Calculated properties

Compound, Space group, Case, Method, Result
potassium thallium gold iodide (KTlAu2I4), I222, "biaxial ε∥ = -1.2%, (010) plane", HSE06, calculated minimum direct energy gap 3.522 eV; directionally averaged hole effective mass (harmonic mean) 1.260 mₑ; energy difference ΔE with respect to the unstrained lattice 0.455 meV atom⁻¹; average in-plane stress (tensile positive) -0.139 GPa
lanthanum zirconium nitride (LaZrN2), R-3m, -, AM05, calculated bandgap 0.00 eV